DFT results

Substitutional indium on the zinc site in SrZn$_2$ [P6/mmm] (1 in every 24 substituted) was studied in HSE06, where its electronic density of states near the Fermi level (within about 0.4 eV) equals 0.599 states/eV per atom.
A neutral arsenic vacancy (site 2 of 2) in In$_4$PAs$_3$ [R$\bar{3}$m] (calculated in a cell of 32 atoms) was studied in PBEsol (remark: doubtful), where its electronic density of states near the Fermi level (within about 0.4 eV) equals 0.406 states/eV per atom.
Within HSE06, a neutral scandium vacancy in Sc$_2$HfNiCu$_2$Al$_3$ [Cm] (calculated in a cell of 27 atoms) is found to have an electronic density of states near the Fermi level (within about 0.4 eV) of 0.443 states/eV per atom.
Within r2SCAN+SOC, SrLa$_3$Au$_4$ [P4/mmm] is found to have an electronic density of states near the Fermi level (within about 0.4 eV) of 0.721 states/eV per atom.